compound  system  theory  remark  Bader effective charge of hafnium in the ground state [e]  final-state Bader charge of Hf, including the core-hole charge [e]  Bader electrons gained by the adsorbate upon core-hole creation (overestimates the charge transfer)
hydroxylated monoclinic HfO₂(001) surface (7.6 bridging OH/nm²)  Hf atom (in Cl2Hf; bonded to 2 Cl, and to 3 O of the surface) of the adsorbed product of the step O-H* + O-HfCl3* → (O)2HfCl2* + HCl (earlier: HfCl4 binds at O-H and loses Cl as HCl), adsorbed at a surface density of 0.95 × 10¹⁴ per cm²  r2SCAN on r2SCAN+rVV10 geometries  the product may have lower forms  2.47  2.57  0.55